First-principles data

At the DFT-r2SCAN level, Ca4MgPd5 [P4/mmm] shows a colour parameter L* of 84, a CIELAB a* (+ red, − green) of 3, a b* coordinate in CIELAB colour space of 12 and a chroma C* of 13.

At the r²SCAN+rVV10 level, Sc2PBr2 [P-3m1] shows a colour parameter L* of 57, a CIELAB a* (+ red, − green) of -11, a b* coordinate in CIELAB colour space of 8 and a chroma C* of 14.

At the DFT-r2SCAN level, Sc3HfZr [C2/m] shows a colour parameter L* of 79, a CIELAB a* (+ red, − green) of 0.00, a b* coordinate in CIELAB colour space of 1 and a chroma C* of 1.

At the DFT-r2SCAN level, Li2PuN2 [P-3m1] shows a colour parameter L* of 54, a CIELAB a* (+ red, − green) of 2, a b* coordinate in CIELAB colour space of 2 and a chroma C* of 2.

According to DFT-r2SCAN, KCu4S3 [P4/mmm] has a colour parameter L* of 51, a CIELAB a* (+ red, − green) of -5, a b* coordinate in CIELAB colour space of 3 and a chroma C* of 6.

At the DFT-r2SCAN level, Zn3Al2 [Fddd] shows a colour parameter L* of 93, a CIELAB a* (+ red, − green) of -1, a b* coordinate in CIELAB colour space of -3 and a chroma C* of 3.

At the DFT-r2SCAN level, CoCu3Ga6 [P3m1] shows a colour parameter L* of 80, a CIELAB a* (+ red, − green) of 5, a b* coordinate in CIELAB colour space of -1 and a chroma C* of 5.

According to DFT-r2SCAN, ScZr5Ru4 [P4/mmm] has a colour parameter L* of 78, a CIELAB a* (+ red, − green) of 0.00, a b* coordinate in CIELAB colour space of 4 and a chroma C* of 4.

At the DFT-r2SCAN level, Sc2MgZn5 [Amm2] shows a colour parameter L* of 79, a CIELAB a* (+ red, − green) of 3, a b* coordinate in CIELAB colour space of 3 and a chroma C* of 4.

At the DFT-r2SCAN level, HfPd2Zn [P4/mmm] shows a colour parameter L* of 73, a CIELAB a* (+ red, − green) of -2, a b* coordinate in CIELAB colour space of 6 and a chroma C* of 6.

At the r²SCAN+rVV10 level, Y6SbP2Te3 [C2/m] shows a colour parameter L* of 60, a CIELAB a* (+ red, − green) of 2, a b* coordinate in CIELAB colour space of -3 and a chroma C* of 4.

According to DFT-r2SCAN, Nb6VSn [Pm-3] has a colour parameter L* of 83, a CIELAB a* (+ red, − green) of -1, a b* coordinate in CIELAB colour space of 3 and a chroma C* of 3.

According to DFT-r2SCAN, LuIrGe [Pnma] has a colour parameter L* of 71, a CIELAB a* (+ red, − green) of 0.00, a b* coordinate in CIELAB colour space of 0.00 and a chroma C* of 0.00.

According to DFT-r2SCAN, ScHf3Co2 [Pmc2_1] has a colour parameter L* of 76, a CIELAB a* (+ red, − green) of 2, a b* coordinate in CIELAB colour space of -1 and a chroma C* of 2.

According to DFT-r2SCAN, FeCoIr3 [R3m] has a colour parameter L* of 88, a CIELAB a* (+ red, − green) of 1, a b* coordinate in CIELAB colour space of 4 and a chroma C* of 4.

At the DFT-r2SCAN level, Au4SnSb [C2/m] shows a colour parameter L* of 91, a CIELAB a* (+ red, − green) of 0.00, a b* coordinate in CIELAB colour space of 4 and a chroma C* of 4.

According to DFT-r2SCAN, Zr2Co2Ir2ZnIn [P-4m2] has a colour parameter L* of 75, a CIELAB a* (+ red, − green) of -3, a b* coordinate in CIELAB colour space of 3 and a chroma C* of 4.

At the DFT-r2SCAN level, V3Mo2Al [P4/mmm] shows a colour parameter L* of 82, a CIELAB a* (+ red, − green) of 1, a b* coordinate in CIELAB colour space of 4 and a chroma C* of 4.

At the r²SCAN+rVV10 level, BiAlS [C2/m] shows a colour parameter L* of 75, a CIELAB a* (+ red, − green) of -6, a b* coordinate in CIELAB colour space of 15 and a chroma C* of 17.

At the r²SCAN+rVV10 level, PuBrCl [P3m1] shows a colour parameter L* of 43, a CIELAB a* (+ red, − green) of 9, a b* coordinate in CIELAB colour space of 8 and a chroma C* of 12.

According to DFT-r2SCAN, Hf2TaAu [P4/mmm] has a colour parameter L* of 78, a CIELAB a* (+ red, − green) of 0.00, a b* coordinate in CIELAB colour space of 5 and a chroma C* of 5.

According to DFT-r2SCAN, CoNi2Rh [I4/mmm] has a colour parameter L* of 86, a CIELAB a* (+ red, − green) of 0.00, a b* coordinate in CIELAB colour space of -1 and a chroma C* of 1.

According to DFT-r2SCAN, BaPt3In4 [P4/mmm] has a colour parameter L* of 79, a CIELAB a* (+ red, − green) of 4, a b* coordinate in CIELAB colour space of 5 and a chroma C* of 6.

According to DFT-r2SCAN, WMo5 [Cmmm] has a colour parameter L* of 81, a CIELAB a* (+ red, − green) of 1, a b* coordinate in CIELAB colour space of -1 and a chroma C* of 1.